{"compound": "GeSi3O8", "space_group": "P2/m", "system": "+2% biaxial strain in the (001) plane, other dimensions held", "method": "PBEsol", "hole mass (harmonic mean over directions) [m_e]": 1.311}
{"compound": "AlGaIn2S5O", "space_group": "Cm", "system": "-1.2% uniaxial strain along [010]", "method": "PBEsol", "remark": "doubtful", "hole mass (harmonic mean over directions) [m_e]": 0.636}
{"compound": "Y6ZnSiN8", "space_group": "Pm", "method": "PBE", "remark": "doubtful", "hole mass (harmonic mean over directions) [m_e]": 0.630}
{"compound": "GeSiO4", "space_group": "P21", "system": "+2% uniaxial strain along [100]", "method": "PBE", "remark": "doubtful", "hole mass (harmonic mean over directions) [m_e]": 2.857}
{"compound": "SnSi4C5", "space_group": "I-4m2", "method": "PBEsol", "remark": "doubtful", "hole mass (harmonic mean over directions) [m_e]": 0.531}
{"compound": "rhombohedral TiBaO3", "method": "PW91", "remark": "doubtful", "hole mass (harmonic mean over directions) [m_e]": 1.177}
{"compound": "GeSi2", "space_group": "Imma", "system": "at 1.5 GPa", "method": "PBEsol", "hole mass (harmonic mean over directions) [m_e]": 0.175}
{"compound": "MoSnSrO6", "space_group": "P312", "method": "PBE", "remark": "doubtful", "hole mass (harmonic mean over directions) [m_e]": 7.745}
{"compound": "HfSi2O6", "space_group": "C222", "system": "-1% uniaxial strain along [010]", "method": "PBE", "remark": "doubtful", "hole mass (harmonic mean over directions) [m_e]": 2.257}
{"compound": "GeSi5N8", "space_group": "Pm", "system": "+1.5% biaxial strain in the (001) plane, other dimensions held", "method": "GFN1-xTB (tight binding)", "hole mass (harmonic mean over directions) [m_e]": 1.836, "energy relative to the unstrained cell [meV/atom]": 6.746, "mean in-plane stress, positive in tension [GPa]": 6.041}
{"compound": "Mo2SSe3", "space_group": "Pmn21", "system": "-2.4% biaxial strain in the (001) plane, other dimensions held", "method": "optB88-vdW", "hole mass (harmonic mean over directions) [m_e]": 1.009}
{"compound": "paraelectric Ta2Bi2SrO9", "space_group": "I4/mmm", "system": "-2% biaxial strain in the (001) plane", "method": "r2SCAN", "hole mass (harmonic mean over directions) [m_e]": 1.710, "energy relative to the unstrained cell [meV/atom]": 12.89, "mean in-plane stress, positive in tension [GPa]": -7.607}
{"compound": "GeSi5", "space_group": "Pmma", "system": "at 3 GPa", "method": "GFN1-xTB (tight binding)", "hole mass (harmonic mean over directions) [m_e]": 0.271}
{"compound": "CuSc2NaO4", "space_group": "C2/m", "method": "PBE", "remark": "doubtful", "hole mass (harmonic mean over directions) [m_e]": 1.769}
{"compound": "InSc4N5", "space_group": "R-3m", "method": "PBE", "hole mass (harmonic mean over directions) [m_e]": 0.397}
{"compound": "Al3GaO6", "space_group": "R3", "system": "+3% shear strain between [11-20] and [1-100]", "method": "PBEsol", "remark": "doubtful", "hole mass (harmonic mean over directions) [m_e]": 1.628}
{"compound": "LuLaCO", "space_group": "R3m", "system": "+3% uniaxial strain along [0001], other dimensions held", "method": "PBEsol", "remark": "doubtful: the gap is so narrow that the bands may be inverted", "hole mass (harmonic mean over directions) [m_e]": 0.693}
{"compound": "TiZrPb2O6", "space_group": "P4/mmm", "method": "PBE", "remark": "doubtful", "hole mass (harmonic mean over directions) [m_e]": 0.468}
{"compound": "1T-HfS2", "system": "+1.12% shear strain between [1-100] and [0001]", "method": "LDA", "hole mass (harmonic mean over directions) [m_e]": 0.640, "energy relative to the unstrained cell [meV/atom]": 0.149, "shear stress [GPa]": 0.203}
{"compound": "MgSn5O6", "space_group": "P4mm", "system": "+1.5% biaxial strain in the (001) plane", "method": "r²SCAN+D3(BJ)", "hole mass (harmonic mean over directions) [m_e]": 1.472, "energy relative to the unstrained cell [meV/atom]": 4.252, "mean in-plane stress, positive in tension [GPa]": 2.723}
{"compound": "rhombohedral FeBiO3", "system": "at 10 GPa", "method": "PBE", "hole mass (harmonic mean over directions) [m_e]": 3.099, "largest spin moment on one atom [μB]": 3.614, "experimental value": "FeBiO3 (perovskite, R3c) at ambient pressure: ordered moment = 3.7 μB (for Fe, neutron diffraction)"}
{"compound": "Pb2MgS2Se", "space_group": "Immm", "method": "SCAN", "hole mass (harmonic mean over directions) [m_e]": 0.248}
{"compound": "InScZnO4", "space_group": "R3m", "system": "+2% uniaxial strain along [11-20]", "method": "PBEsol", "hole mass (harmonic mean over directions) [m_e]": 1.889}
{"compound": "AlGa2N3", "space_group": "P63mc", "system": "-2% biaxial strain in the (10-10) plane", "method": "PBEsol", "hole mass (harmonic mean over directions) [m_e]": 0.597, "energy relative to the unstrained cell [meV/atom]": 11.30, "mean in-plane stress, positive in tension [GPa]": -8.193}
{"compound": "BN", "space_group": "P63/mmc", "system": "+1.2% biaxial strain in the (0001) plane", "method": "r2SCAN", "remark": "doubtful", "hole mass (harmonic mean over directions) [m_e]": 1.250}
{"compound": "GaAl2F9", "space_group": "P4/mmm", "method": "mBJ", "hole mass (harmonic mean over directions) [m_e]": 3.453}
{"compound": "NbScO4", "space_group": "P-4m2", "method": "optB86b-vdW", "hole mass (harmonic mean over directions) [m_e]": 1.278}
{"compound": "Sn3GeSSe7", "system": "sheet, +2% biaxial strain in its plane", "method": "PBE", "hole mass (harmonic mean over directions) [m_e]": 0.380, "energy relative to the unstrained cell [meV/atom]": 7.696, "mean in-plane stress, positive in tension [N/m]": 1.441}
{"compound": "In6P5As", "space_group": "Cm", "method": "PBEsol", "hole mass (harmonic mean over directions) [m_e]": 0.088}
{"compound": "Ba2ZrTiO6", "space_group": "P4/mmm", "system": "at 8 GPa", "method": "PBE", "remark": "doubtful", "hole mass (harmonic mean over directions) [m_e]": 1.285}
{"compound": "CsCu2F3", "space_group": "Cmcm", "method": "WC", "remark": "doubtful", "hole mass (harmonic mean over directions) [m_e]": 3.511}
{"compound": "Mo2S3Te", "space_group": "Imm2", "system": "at 2 GPa", "method": "PBE+D3(BJ)", "hole mass (harmonic mean over directions) [m_e]": 2.655}